First-principles data

Task: estimate the r2SCAN+rVV10 result for a surface O atom (bonded to Si, and to Ga of the adsorbate; 0.3 Å below the adsorbate-free surface's top heavy atom) beside the adsorbed product of the step O-GaEt2* + H2O → O-GaEt(OH)* + C2H6 (earlier: GaEt3 binds at O-H and loses Et as C2H6) on (101) surface of α-cristobalite SiO2 with a single-silanol density of 4.9 nm⁻² (surface coverage 0.61 nm⁻²) (remark: the product may have lower forms).
Answer: internuclear distance of the oxygen-silicon bond 1.59 Å and d(O–Ga_ads) 1.81 Å